{"formula": "Mg₃Zr₂", "sg": "R3̄m", "case": "biaxial ε∥ = +3%, (0001) plane", "xc": "PET-MAD-S 1.6 (machine-learned potential)", "frequency of the lowest Γ-point optical mode (negative values denote imaginary frequencies) [cm-1]": 60.14}
{"formula": "Ba₃FeBi₂O₉", "sg": "P3̄m1", "xc": "HSE06 hybrid DFT", "N(E) within ~0.4 eV of EF [states/eV per atom]": 0.061, "spin polarisation in the vicinity of the Fermi level [%]": -38.20, "maximum local spin moment [μB]": 4.115}
{"formula": "Cs₂KAlH₆", "sg": "Fm3̄m", "xc": "DD-RSH-CAM", "calculated direct band gap [eV]": 5.468}
{"formula": "HfNbMo2C4", "sg": "Cmmm", "xc": "PET-MAD-S 1.6 (machine-learned potential)", "bulk elastic modulus [GPa]": 279}
{"formula": "BaMgAu2Sn", "sg": "I-4m2", "xc": "DFT (PBEsol)", "frequency of the lowest Γ-point optical mode (negative values denote imaginary frequencies) [cm-1]": 54.91}
{"formula": "PtCu3", "sg": "Pm-3m", "case": "at 3 GPa", "xc": "DFT-LDA", "remark": "without LO-TO splitting", "highest optical phonon frequency at Γ [cm-1]": 255}
{"formula": "chalcopyrite CdSnP2", "sg": "I-42d", "xc": "PET-OMAD-S (machine-learned potential)", "average volume per atom [Å³ per atom]": 25.0}
{"formula": "MnCoSi₂", "sg": "P4/mmm", "xc": "r2SCAN meta-GGA", "average volume per atom [Å³ per atom]": 10.3}
{"formula": "Ti₂PdAl₃", "sg": "R3̄m", "xc": "DFT (PBEsol)", "average volume per atom [Å³ per atom]": 15.5}
{"formula": "Fr₂AuScBr₂Cl₄", "sg": "I4/mmm", "xc": "r2SCAN+SOC", "electron effective mass m* [m_e]": 0.53}
{"formula": "n = 2 Ruddlesden–Popper Sr₃Ti₂O₇", "case": "shear strain of +2.25% between the [100] and [001] directions", "experimental value": "unstrained Sr3Ti2O7 (I4/mmm): static permittivity = 58 (ceramic, microwave frequency)", "xc": "r2SCAN meta-GGA", "static dielectric constant κ": 124.6}
{"formula": "BaLaCuO₄", "sg": "I4mm", "xc": "r2SCAN meta-GGA", "average volume per atom [Å³ per atom]": 14.0}
{"formula": "ordered Zr₀.₂Ti₀.₈C", "sg": "I4/m", "xc": "HSE12s", "calculated E_gap [eV]": 0.00}
{"formula": "BeZn₂SeTeS", "sg": "Cm", "xc": "PET-OMat-S (machine-learned potential)", "average volume per atom [Å³ per atom]": 22.1}
{"formula": "ordered Sc₀.₅Ga₀.₅N", "sg": "P3̄m1", "xc": "r2SCAN meta-GGA", "crystal density [g/cm³]": 5.666, "mean NN distance [Å]": 2.179, "cell parameter a [Å]": 3.101, "c-axis length [Å]": 15.06, "average distance from the Ga site to its 6 nearest neighbors [Å]": 2.155}
{"formula": "4H-ZnS", "sg": "P6₃mc", "case": "uniaxial strain ∥ [112̄0]: -2.4%", "xc": "r2SCAN meta-GGA", "average transverse strain [%]": 0.686}